According to r2SCAN, NiRh2Sb3Te3 in Pmn2_1, No. 31 has an energy relative to competing phases of 29 meV/atom. According to r2SCAN+rVV10, Na2Mg2Hf6Tc5 in I4/mmm has an energy relative to competing phases of 41 meV/atom and a density of states at the Fermi energy of 0.71 per eV per atom. At the r2SCAN level, ZrIr2Si2 in P4/nmm shows an energy relative to competing phases of 11 meV/atom and a density of states at the Fermi energy of 0.55 per eV per atom. According to r2SCAN, YAlO3 in R-3c, No. 167 has an energy relative to competing phases of 26 meV/atom. At the r2SCAN level, HfZr2 in C2/m, No. 12 shows an energy relative to competing phases of 21 meV/atom and a density of states at the Fermi energy of 0.72 per eV per atom. At the r2SCAN level, NaBaH3 in Imma shows an energy relative to competing phases of 24 meV/atom. At the r2SCAN level, Li2TiN2 in P-3m1 shows an energy relative to competing phases of 22 meV/atom. According to r2SCAN+rVV10, LiTl2InCl6 in I4/m, No. 87 has an energy relative to competing phases of 0 meV/atom. According to r2SCAN+rVV10, Cs2Cd2O3 in C2/m, No. 12 has an energy relative to competing phases of 6 meV/atom. At the r2SCAN level, LiLu2Pt in Fm-3m shows an energy relative to competing phases of 28 meV/atom and a density of states at the Fermi energy of 0.82 per eV per atom. According to r2SCAN, Cs6LaSc(AsO4)4 in C2/m, No. 12 has an energy relative to competing phases of 8 meV/atom. According to r2SCAN+rVV10, Rb2ZrO3 in Cmcm, No. 63 has an energy relative to competing phases of -45 meV/atom. At the r2SCAN level, ZrCo2SiC in Cmcm, No. 63 shows an energy relative to competing phases of 46 meV/atom and a density of states at the Fermi energy of 0.29 per eV per atom. According to r2SCAN+rVV10, LiZr2Te3 in P6_3/mmc, No. 194 has an energy relative to competing phases of 10 meV/atom and a density of states at the Fermi energy of 0.54 per eV per atom. According to r2SCAN, K2SrBr3Cl in P-4, No. 81 has an energy relative to competing phases of 34 meV/atom. At the r2SCAN+rVV10 level, Na3TaBr2F6 in P-1, No. 2 shows an energy relative to competing phases of 30 meV/atom.